Calculated properties

| Formula | Symmetry | System | Functional | Remark | Result |
|---|---|---|---|---|---|
| trigonal Pd2Ge | P31m, no. 157 | Li_Pd defect (11-fold site), 1 of 18 replaced | rev-vdW-DF2 | doubtful: it includes the strain energy of another functional's geometry | substitution energy E_sub -0.42 eV |
| rhombohedral PbZnF6 | R-3, no. 148 | - | sX-LDA | - | calculated band gap 4.45 eV |
| tetragonal MoV2O6 (001) | P42/mnm, no. 136 | 16.5 Å thick film | PBEsol+U | - | near-Fermi-level density of states (DOS, window half-width ≈ 0.2 eV) 0.150 states/eV per atom; spin polarisation near the Fermi level 100 %; maximum atom-resolved spin moment 1.719 μ_B |
| rhombohedral MoBi6O12 | R-3, no. 148 | S_O defect (next to 2 Bi), 1 of 24 replaced | DD-r²SCANH | doubtful: the cells may differ in a second way, such as a distortion that only some of them made, so their differences needn't come from the stated change | calculated widest DOS gap near the Fermi level E_F 3.361 eV; calculated gap between the highest occupied and lowest unoccupied levels 3.361 eV |
| cubic RhSbS | P213, no. 198 | - | MACE-MPA-0 (machine-learned potential) | - | formation energy per atom -0.58 eV/atom |
| NbW2MoB4 | Amm2 | Al substituting for B (site 1 of 3), 1 in 12 | PET-OMat-S (machine-learned potential) | - | substitution energy E_sub 2.70 eV |
| CaMgO2 (calcium magnesium oxide) | - | film with its surfaces parallel to the (010) planes, thickness t ≈ 9 Å | PBEsol | - | E_vac − E_VBM 4.44 eV |
| cubic ZnPdRhMg | F-43m, no. 216 | - | HSE06 | - | near-Fermi-level density of states (DOS, window half-width ≈ 0.4 eV) 0.209 states/eV per atom |
| tetragonal CdIn2O4 (cadmium indate) | I41/amd, no. 141 | Tl_Cd defect, 1 of 4 replaced | r2SCAN | doubtful | total magnetization of the cell 0.111 μ_B; maximum atom-resolved spin moment 0.019 μ_B |
| AuCu5Sn6 | P-3m1 | - | PBEsol | - | near-Fermi-level density of states (DOS, window half-width ≈ 0.4 eV) 0.327 states/eV per atom |
| tetragonal Ga5FeRu4 (110) | P4/mmm, no. 123 | 4.2 Å thick film | r2SCAN | doubtful | E_surf 1.64 J m-2 |
| trigonal TaHf2C2N (11-20) | P3m1, no. 156 | 9.6 Å thick film | LDA (VWN) | - | near-Fermi-level density of states (DOS, window half-width ≈ 0.2 eV) 0.352 states/eV per atom |